Calculated properties

With r2SCAN, we obtain for BaCuBi (space group P6₃/mmc, No. 194) a spectral width of the hyperbolic region of 0.00 eV, a chroma in the L*a*b* color space of 15, a CIE L* of 75.3, a red–green coordinate a* of -1, a b* of 15 and a flat-surface absorptance averaged over the solar spectrum of 57 %. Calculations on BiTeS (space group C2/m) with r2SCAN+rVV10 yield a formation energy of -0.27 eV/atom. With HSE06, we obtain for MgSb₄Se₇ (space group C2/m, No. 12) a computed energy gap of 0.73 eV. Calculations on nevskite (bismuth monoselenide) (space group P3̄m1, No. 164) with r2SCAN+rVV10 yield a magnetization M of 0.00 μ_B/atom. Calculations on Zr3AlC4 (space group Pm-3m) with isotropic Eliashberg theory in PBEsol yield a Tc (isotropic Migdal–Eliashberg) of 0.8 K. With r2SCAN+U, we obtain for the (010) surface plane of VSiO₃ (space group C2/c, No. 15) a surface energy of 1.35 J/m². Calculations on La₃O₃Se (space group R3̄, No. 148) with r2SCAN yield a computed energy gap of 0.28 eV. With r2SCAN, we obtain for Sc₅O₇ (space group C2/m, No. 12) a V/N of 10.9 A^3/atom.